Computed values

* bare Si(100), with buckled dimers (p(2×2)), Cl atom (bonded to Si, and to Si of the surface) of intact adsorbed SiMe2Cl2, coverage 0.85 per nm²: r2SCAN on r2SCAN+rVV10 geometries (remark: at best metastable, as a reacted form is lower) initial-state Bader charge of Cl (no core hole) -0.75 e, Bader atomic charge q(Cl) in the core-hole final state, hole charge counted -0.07 e, gain in QTAIM electron population of the adsorbate due to the core hole (exaggerates the charge transfer) 0.18
* hydroxylated monoclinic HfO2(-111), with 2.3 terminal OH and 2.3 bridging OH per nm², Cl atom (in Cl2HHfO; bonded to Hf) of the adsorbed product of the step O-HfCl3* + H2O → O-HfCl2(OH)* + HCl (earlier: HfCl4 binds at O-H and loses Cl as HCl), coverage 0.76 per nm²: r2SCAN on r2SCAN+rVV10 geometries (remark: the product may have lower forms) initial-state Bader charge of Cl (no core hole) -0.65 e, Bader atomic charge q(Cl) in the core-hole final state, hole charge counted 0.10 e, gain in QTAIM electron population of the adsorbate due to the core hole (exaggerates the charge transfer) 0.23
* (101)-oriented α-cristobalite SiO2 with a single-silanol surface concentration of 4.9 × 10¹⁴ cm⁻², Cl atom (in Cl5Si2; bonded to Si; one of 5 alike) of the adsorbed product of the step O-H* + Si2Cl6 → O-Si(SiCl3)Cl2* + HCl (SiCl3 = trichlorosilyl), coverage 0.61 per nm²: r2SCAN on r2SCAN+rVV10 geometries (remark: the product may have lower forms) initial-state Bader charge of Cl (no core hole) -0.74 e, Bader atomic charge q(Cl) in the core-hole final state, hole charge counted 0.02 e, gain in QTAIM electron population of the adsorbate due to the core hole (exaggerates the charge transfer) 0.09, range of initial-state Cl 2p3/2 core-level shifts among like atoms (max − min) 0.31 eV